Simulation summary

crystal; system; theory; remark; result
GaN (11-20) surface, otherwise clean; "reaction H2(g) + Cl* → H* + HCl(g) (exchange with a surface group; the molecule's H atom bonds to the surface group's Cl atom, and the rest of the molecule stays on the surface) at a surface Ga atom, next to an H-covered N atom, in-plane cell area 1.14 nm²"; rev-vdW-DF2//r2SCAN+rVV10; not checked against measurements; "pre-reaction adsorption energy, negative when bound -0.12 eV; ΔE_rxn from the separated reactants to the separated products 1.10 eV; energy of reaction from isolated reactants to adsorbed products, before any product desorbs 0.47 eV; desorption energy of the gaseous product 0.62 eV"
a-SiO2 with 4.1 Si-CH3 groups/nm²; etch step (*O)2Si(CH3)2 + HF(g) → (*O)SiF(CH3)2 + *OH (HF breaking the Si-O back bond), site: Si, initial bonds: O 1.64 Å, O 1.65 Å, C 1.84 Å, C 1.85 Å, bond broken: 1.65 Å, cell area: 1.45 nm²; r2SCAN+rVV10; "not checked against measurements; one patch of a glass that a learned potential made; one site of one small amorphous model"; "initial-state adsorption energy Ead (negative for binding) -0.44 eV; reaction energy from separated reactants to product at the most favorable site found -1.26 eV"
Ge(111), with one H on each top Ge atom; reaction Ge-H* + HfCl4 → Ge-HfCl3* + HCl (ligand exchange on a hydrogen-ended surface), 1.25 nm² cell; HSE06-D3(BJ)//r2SCAN+rVV10; not checked against measurements; "pre-reaction adsorption energy, negative when bound -0.66 eV; ΔE_rxn from the separated reactants to the separated products 0.88 eV; energy of reaction from isolated reactants to adsorbed products, before any product desorbs 0.69 eV; desorption energy of the gaseous product 0.19 eV"
H-covered Si(110); reaction GeH3(g) + H* → GeH4(g) (abstraction by a radical) at a surface Si atom, 1.25 nm² cell; RPBE//r2SCAN+rVV10; not checked against measurements; "pre-reaction adsorption energy, negative when bound 0.09 eV; ΔE_rxn from the separated reactants to the separated products -0.28 eV; energy of reaction from isolated reactants to adsorbed products, before any product desorbs -0.16 eV; desorption energy of the gaseous product -0.12 eV"